| Compound | Symmetry | System | Method | Result |
|---|---|---|---|---|
| Ba2RhNi | R3m | (11-20) surface, 8.5 Å film | GGA-PBEsol | work function φ 2.54 eV |
| Cr3Mn3Te8 | R-3m, No. 166 | Se-on-Te substitution (Se_Te) (next to 3 Cr and 1 Mn), sublattice concentration 1/16 | HSE | net spin magnetization integrated over the cell 46 μ_B; largest single-site spin moment (m_max) 4.533 μ_B |
| CaLa2CoBi | P4/mmm, No. 123 | neutral native Bi interstitial (Bi_i), supercell size: 30 atoms | r²SCAN | DOS within ~0.4 eV of E_F 0.574 states/eV per atom |
| HfRhPtZn | I-4m2, No. 119 | Ga-on-Pt substitution (Ga_Pt), sublattice concentration 1/8 | r²SCAN | cell parameter a 4.100 Å; cell length c 7.407 Å; mean dopant-site bond length (CN = 12) 2.807 Å; per-atom volume change ΔV/V_0 0.145 % |
| AuAl(100) surface | Pnma, No. 62 | thickness t = 9.3 Å | rVV10 | work function φ 4.45 eV |
| TaPd5Al | P4/mmm, No. 123 | neutral missing Pd atom (v_Pd) (12-fold site), supercell size: 28 atoms | MS1 | DOS within ~0.4 eV of E_F 0.353 states/eV per atom |
| Zr3Zn4In2(001) surface | C2/m, No. 12 | thickness t = 14.7 Å | r²SCAN | average nearest-neighbor distance 2.668 Å; film thickness (nucleus to nucleus) 12.70 Å; separation of the closest pair of atoms 2.455 Å |
| ScRh2Ni | P4/mmm | Pt substituting for Ni, 1 in 8 | HISS | DOS within ~0.4 eV of E_F 0.611 states/eV per atom |